First-principles data

Crystal; Space group; Theory; CIE L*; CIELAB red-green coordinate a*; b* coordinate in CIELAB colour space; Colour coordinate C* (CIELAB)
PdSc3O; I4/mcm; r²SCAN; 69; 4; 0.00; 4
Ag5PdSr6; Cmmm; r²SCAN; 76; -6; 1; 6